Simulation summary

r2SCAN+rVV10 gives the band of the Si-Si stretch of SiH3 bonded to Si (mixed with the motion of the slab's own bonds; 2 modes per cell) at the reacting site after the step Si2H6(g) → SiH3* + SiH3* (at the two atoms of one dimer (bare Si and bare Si)) on Si(001)-2×1 with adsorbed H on all spectator sites (2.4 nm² surface cell) (remark: the product may have lower forms) a mean bond length ⟨r⟩ of the stretching bonds of 2.335 angstrom, a bond-parallel Cartesian force constant k_∥ between the two bonded atoms of 9.1 eV/Å² and a band composition (share of the assigned motion) of 68 %.
rev-vdW-DF2 gives the band of the antisymmetric C-H stretch of CH3 bonded to C (2 modes per cell) at the reacting site after the step O-H* + Ru(EtCp)(dmpd) → O-Ru(EtCp)* + Hdmpd (dmpd = 2,4-dimethylpentadienyl) on α-cristobalite SiO2(101) with 4.9 single silanols per nm² (1.6 nm² cell) (remark: the product may have lower forms) a mean bond length ⟨r⟩ of the stretching bonds of 1.102 angstrom.
rev-vdW-DF2 predicts that the band of the antisymmetric N-H stretch of weakly hydrogen-bonded NH2 bonded to Si (the higher in wavenumber of 2 such; one mode per cell) at the reacting site after the step Mo(CO)6 → Mo(CO)5* + CO on β-Si3N4(0001) with 6.0 NH2 and 6.0 NH per nm² (1.5 nm² cell) (remark: the product may have lower forms) has a mean bond length ⟨r⟩ of the stretching bonds of 1.018 angstrom.
PBEsol gives the band of the O-H stretch of hydrogen-bonded OH bonded to two Hf (the higher in wavenumber of 2 such; one mode per cell) at the reacting site after the step O-H* + HfCl4 → O-HfCl3* + HCl on hydroxylated monoclinic HfO2(001), with 7.6 bridging OH per nm² (1.1 nm² cell) (remark: the product may have lower forms) a mean bond length ⟨r⟩ of the stretching bonds of 0.993 angstrom.
r2SCAN+rVV10 predicts that the band of the Mo-O stretch of O bonded to Al and Mo (mixed with the bend of OH bonded to Mo; one mode per cell) at the reacting site after the step O-MoF5* + H2O → O-MoF4(OH)* + HF (earlier: MoF6 binds at O-H and loses F as HF) on hydroxyl-covered (0001) face of alpha-Al2O3 with 15.3 bridged OH groups/nm² (1.4 nm² surface cell) (remark: the product may have lower forms) has a mean bond length ⟨r⟩ of the stretching bonds of 1.752 angstrom, a bond-parallel Cartesian force constant k_∥ between the two bonded atoms of 33.7 eV/Å² and a band composition (share of the assigned motion) of 68 %.
rev-vdW-DF2 predicts that the band of the symmetric Si-C stretch of CH3 bonded to Si (one mode per cell) at the reacting site after the step Si-H* + SiMe3(NMe2) → Si-SiMe3* + HNMe2 on Si0.5Ge0.5(100)-(2×1), with one H on each dimer atom (1.2 nm² cell) (remark: one random arrangement of the alloy; the product may have lower forms) has a mean bond length ⟨r⟩ of the stretching bonds of 1.885 angstrom.